DFT results

r²SCAN+rVV10 predicts that KSnO2 (potassium tin oxide) (P-1, triclinic) has a modulus of rigidity (G) of 23 GPa and a Young's modulus E of 58 GPa.